DFT results

We ran DFT (r2SCAN) on V migration by the vacancy mechanism in TiB2 (P6/mmm) (on Ti's site, paired with a vacancy of Ti) and found that its net Bader charge of the V atom in the transition state is 1.21 e, its m_V at the TS is 1.13 μB, its saddle-point relaxation volume is 3.3 Å^3, its nearest vanadium-boron distance at the transition state is 2.05 Å and its nearest vanadium-titanium distance at the transition state is 2.66 Å.
We ran r2SCAN+rVV10 on one V atom on a free-standing h-BN sheet, one layer thick, with a 21.8° grain boundary built from 5-7 dislocation cores with N-N bonds (relaxed adsorption geometry, approach from above) and found that its Bader effective charge of V, positive for electron loss is 0.24 e, its Hirshfeld moment on V is 4.40 μB, its net spin magnetization is 5 μB, its r$_{min}$(V–N) is 2.24 Å and its r$_{min}$(V–B) is 2.61 Å.
When V-for-Ta substitution in amorphous Ta$_{39}$Al$_{14}$N$_{47}$ (mean across local environments, one per site) is calculated with DFT (r2SCAN) (remark: a learned potential made the glass), the Bader effective charge of V, positive for electron loss is 1.29 e, the volume of the Bader basin of V is 10.5 Å^3, the magnetic moment of V is 1.00 μB and the d$_{min}$(V–X), X = any neighbouring atom is 2.02 Å.
When V-for-Ta substitution in amorphous Ta$_{2}$N (mean across local environments, one per site) is calculated with DFT (r2SCAN) (remark: a learned potential made the glass), the Bader effective charge of V, positive for electron loss is 1.02 e, the volume of the Bader basin of V is 10.7 Å^3, the magnetic moment of V is 0.4 μB and the d$_{min}$(V–X), X = any neighbouring atom is 2.00 Å.